Computed values

Formula & Space group & System & Method & Result \\
\hline
Pt3Ni4 & Immm & spins ferromagnetic & DFT (r2SCAN) & total magnetic moment per atom 0.65 μ_B/atom \\
NiIrMnV & Pmmm & - & PET-OMat-S (machine-learned potential) & frequency of the lowest Γ-point optical mode (negative values denote imaginary frequencies) 141.7 1/cm \\